Simulation summary

orthorhombic calcium titanium trioxide [Pnma, #62] (uniaxial strain ε = +0.5% along [001]) was studied in WC, where its energy relative to the unstrained cell equals 0.211 meV/atom and its uniaxial stress, positive in tension equals 1.219 GPa.
Within SevenNet-l3i5 (machine-learned potential), MgO2Zn [Pmn2_1, #31] (biaxially strained by +0.5% in the (001) plane) is found to have an energy relative to the unstrained cell of 0.267 meV/atom and a mean in-plane stress, positive in tension of 0.666 GPa.
CN4Zr5 [C2/m, #12] (biaxially strained by +3% in the (100) plane) was studied in MACE-MPA-0 (machine-learned potential), where its energy relative to the unstrained cell equals 31.39 meV/atom and its mean in-plane stress, positive in tension equals 12.81 GPa.
CHfSiTa [R3m, #160] (biaxially strained by +2.4% in the (0001) plane) was studied in PET-MAD-S 1.6 (machine-learned potential), where its energy relative to the unstrained cell equals 11.86 meV/atom and its mean in-plane stress, positive in tension equals 5.765 GPa.
Ge5Si3 [P3m1, #156] (uniaxial strain ε = -1% along [11-20]) was studied in PW91, where its energy relative to the unstrained cell equals 0.979 meV/atom and its uniaxial stress, positive in tension equals -1.391 GPa.
Within SevenNet-0 (machine-learned potential), Hf2V [P-3m1, #164] (biaxially strained by -1% in the (0001) plane) (remark: doubtful: it relaxed to a cell whose proportions differ from the given one's by over 8%) is found to have an energy relative to the unstrained cell of 2.450 meV/atom and a mean in-plane stress, positive in tension of -2.055 GPa.
Hg2SSe [Cm, #8] (biaxially strained by +2.4% in the (010) plane) was studied in Stillinger-Weber (force field), where its energy relative to the unstrained cell equals 8.423 meV/atom and its mean in-plane stress, positive in tension equals 2.094 GPa.
Within PBE, In2Ga3AlSb6 [Cm] (+2.4% shear strain between [010] and [100]) is found to have an energy relative to the unstrained cell of 1.379 meV/atom and a shear stress of 0.593 GPa.